| formula | system | functional | remark | net number of Mo atoms deposited per unit area per cycle at 200 °C [atoms/nm²] | net number of Mo atoms deposited per unit area per cycle at 300 °C [atoms/nm²] |
|---|---|---|---|---|---|
| thermal ALD of Mo on Mo(110) from Mo(C6H6)2, then CH3OH | doses: 10 Pa for 2 s then 100 Pa for 10 s, with 5 s purges | a mean-field microkinetic model on r²SCAN+rVV10//rev-vdW-DF2 (worse than guessing on published processes) | this model missed its lab check; the model has no sink for the precursor's carbon, so any that stays limits growth; saturation is unsure, as dense layers rebuild the surface; no growth of Mo, with solid C favoured; that may be false, as this functional puts deposition too far uphill | 0.00 | 0.00 |